{"compound": "Pt3Bi4Te2", "space_group": "P31m", "method": "DFT (r2SCAN)", "density of states within about 0.2 eV of the Fermi level [states/eV per atom]": 0.370}
{"compound": "Ta₄Mo", "system": "(001)-oriented film, parent-cubic {100} orientation, with a thickness of about 8 Å", "method": "rVV10", "work function [eV]": 4.44}
{"compound": "Ir₈Rh₂Co(001) surface", "space_group": "C2/m", "system": "5.8 Å thin film", "method": "hybrid DFT (HSE06)", "theoretical band gap [eV]": 0.00}
{"compound": "Mg₃Ag₂Ga₉", "space_group": "Immm", "system": "lithium-on-silver substitution (Li_Ag), dopant: Li, 16.7%", "method": "DFT (LDA)", "density of states within about 0.4 eV of the Fermi level [states/eV per atom]": 0.300}
{"compound": "anti-K2NiF4-type K₄OBr₂(100) surface", "system": "7.7 Å thin film", "method": "DFT (PBEsol)", "surface energy [J/m²]": 0.20}
{"compound": "Co₇Ge₄", "space_group": "P6̄m2", "system": "neutral missing cobalt atom (V_Co) (site 2 of 4), Co-rich environment, 33 atoms per supercell", "method": "DFT (PBEsol)", "defect formation energy [eV]": 0.78}
{"compound": "MgCdHg₂Se₄", "space_group": "I4̄2m", "system": "zinc-on-cadmium substitution (Zn_Cd), 1 of 4 replaced", "method": "DFT (r2SCAN)", "theoretical widest gap near the Fermi level [eV]": 0.664, "theoretical gap between filled and empty levels [eV]": 0.664}
{"compound": "AuCu₃In(100) surface", "space_group": "Imma", "system": "8.2 Å thin film", "method": "GAM", "work function [eV]": 4.32}
{"compound": "Sr₂Zn₃SnGe₄", "space_group": "P4̄m2", "system": "neutral antisite germanium on the zinc sublattice (Ge_Zn) (5-fold site), vs. pure elements, 30 atoms/cell", "method": "MACE-MPA-0 (machine-learned potential)", "defect formation energy [eV]": 0.45}
{"compound": "CuAl₃P₂Se₂", "space_group": "P4̄m2", "system": "sulfur-on-phosphorus substitution (S_P), 1 of 8 replaced", "method": "r2SCAN+D3(BJ)", "substitution energy [eV]": 0.51}
{"compound": "Zr3RhPd2Al3", "space_group": "P-62m", "method": "BEEF-vdW", "remark": "doubtful: it includes the strain energy of another functional's geometry", "energy of formation [eV per atom]": -0.74}
{"compound": "La₄Ni₃Pt₃Mn₂Si₈", "space_group": "C2", "method": "PBEsol+DMFT", "theoretical band gap [eV]": 0.00}